Computed values

formula, space group, case, theory, remark, surface energy σ [J m-2]
Si3B22C4, P1, (10-1) surface, r²SCAN, -, 2.4
C₃LuMnVY, "Cm, #8", (311̄) surface plane, r²SCAN, -, 1.4
Ca₉Nb₇O₂₄, "R3̄, #148", (101̄1) surface plane, GGA-PBEsol, -, 1.1
Sc2Co2In, P4/mbm, (201) surface, r²SCAN, -, 1.4
CdZnSb2, P21/m, (10-1) surface, r²SCAN, -, 0.3
Ag₂O₆SbTa, "Imma, #74", (011) surface plane, r²SCAN, -, 1.0
GdSc4Fe5, P4/m, (101) surface, r²SCAN, -, 1.2
NaCa2YFe2Nb2O12, Cc, (111) surface, r²SCAN, -, 1.2
B₂Ir₅ScSnV, "Pmc2₁, #26", (010) surface plane, r²SCAN, -, 2.2
NiPPd₅, "P4/mmm, #123", (112) surface plane, r²SCAN, -, 1.4
B2S, I41/amd, (101) surface, r²SCAN, -, 1.8
Tl4Sb4TeS7, R3m, (01-12) surface, r2SCAN+rVV10, -, 0.3
Tl3CuTeSe, I213, (211) surface, r2SCAN+rVV10, perhaps lowered by a distortion, 0.2
PbSn2, C2/m, (001) surface, r²SCAN, -, 0.6
Ca2SnS4, Cmmm, (201) surface, r2SCAN+rVV10, -, 0.5
Co₈LaTh₃, "P4̄m2, #115", (110) surface plane, r²SCAN, -, 1.5
Ca₄Cr₆LiO₂₆Sr₆, "P3̄, #147", (101̄0) surface plane, r²SCAN, -, 0.6
Co₃NiU₅, "P3m1, #156", (0001) surface plane, r²SCAN, -, 1.5
Mn₁₁Nb₄V₃, "P3̄m1, #164", (011̄3) surface plane, r²SCAN, -, 2.4
HgPbPd₂, "Fm3̄m, #225", (111) surface plane, r²SCAN, -, 0.8
GaMn₃Sn₄Zr₃, "P6₃/mmc, #194", (112̄0) surface plane, r²SCAN, -, 1.3
LiS₄YZn₂, "P3̄m1, #164", (0001) surface plane, r2SCAN+rVV10, may be polar, 1.3
CrCs₄FK₄N₉O₅, "P1, #1", "(11̄0) surface plane, ISPIN = 1", r2SCAN+rVV10, perhaps lowered by a distortion, 0.4
Cu₃Sn, "Pmma, #51", (010) surface plane, GGA-PBEsol, -, 1.0